Formula, Case, Functional, Result
gaseous BH2(NHtBu), name: (tert-butylamino)borane, ωB97X-D3(BJ), zero-point energy EZP 4.413 eV
gaseous Ru(chd)⁺, "doublet, cation of: (1,3-cyclohexadiene)ruthenium", ωB97X-D3(BJ), zero-point energy EZP 3.438 eV
gaseous ZrClBr3⁻, "doublet, anion of: tribromochlorozirconium", ωB97X-D3(BJ), zero-point energy EZP 0.088 eV; lowest vibrational frequency in the harmonic approximation 36 cm-1; highest ν_harm 352 cm-1
gaseous SnCl3(OPh), name: trichloro(phenoxo)tin, ωB97X-D3(BJ), zero-point energy EZP 2.704 eV